Simulation summary

Within r2SCAN meta-GGA, BaBr₂O₃ (Cmc2₁) is found to have a formation enthalpy of -1.14 eV/atom.

The (100) face of Th-Sn compound Th₄Sn₃ (I4̄3d) (another cut of the same face) was studied in DFT (PBE), where its surface energy per unit area equals 1.08 J m⁻².

Within r2SCAN meta-GGA, Nd3CuAl5 (P-3m1) (remark: 4f moments left out) is found to have a net magnetic moment μ of 0.00 μB/atom.

Within r²SCAN+rVV10, the cesium lead oxide Cs₂PbO₂ (P2₁/c) is found to have a calculated band gap of 2.56 eV.

Within r2SCAN meta-GGA, the vanadium iron arsenide VFeAs₂ (P2₁/m) is found to have a site magnetic moment (max.) of 2.58 μB, a spontaneous magnetization of 0.00 T, a Fermi-level spin polarization magnitude of 0.0 % and an energy change from FM to the most stable non-FM ordering of -75.1 meV per magnetic atom.

Within r2SCAN meta-GGA, the (110) face of thallium(I) orthosilicate (I4̄) is found to have an ionisation energy IE at the slab's level of DFT of 5.11 eV and an electron affinity χ at the slab's level of theory of 2.58 eV.

Within PBEsol, Si: the Si(001) surface with 1 B, 1 Ge and 1 Si added, structure 66dfc8 is found to have an E − E_initial of -0.58 eV.

The (001) face of Pt-Cu-Zn compound Pt₁₃Cu₂Zn₅ (P2/m) was studied in r2SCAN meta-GGA, where its surface energy per unit area equals 1.37 J m⁻².